Computed values

Q: What does transition-state theory on rev-vdW-DF2//r2SCAN+rVV10 give for MoCl5 adsorbed on a full inhibitor layer of 3-hexyne (bound by hexyne → C6H9* + ½ H2; 3.2 per nm²), less one molecule per cell, on bare Ru(0001) (1.57 nm² cell, gas at 10 Pa) (remark: not checked against measurements; its electronic state is in doubt; with estimated vibrations)?
A: The log10 of the equilibrium fractional coverage by the intact molecule, ignoring reactions (400 °C) is 0.0.

Q: What does transition-state theory on r2SCAN+rVV10 give for MoF6 adsorbed on AlN(0001) with three NH₂ and one NH₃ per four surface Al atoms (in-plane cell area 1.00 nm², pressure of the gas 10 Pa) (remark: not checked against measurements; includes a surface proton's move; the polar slab has an unscreened field)?
A: The log10 of the equilibrium fractional coverage by the intact molecule, ignoring reactions (250 °C) is -1.4.